| crystal | theory | closest Ta separation at the energetically most favourable adsorption site [Å] | height above the topmost atom of the clean surface at the most stable adsorption site [Å] | QTAIM (Bader) charge at the minimum-energy site [e] | magnitude of the adatom's Hirshfeld magnetic moment (spin only) at the lowest-energy site [μ_B] |
|---|---|---|---|---|---|
| single Pt atom adsorbed on Ta(110) | r2SCAN+rVV10 | 2.53 | 1.84 | -1.06 | 0.00 |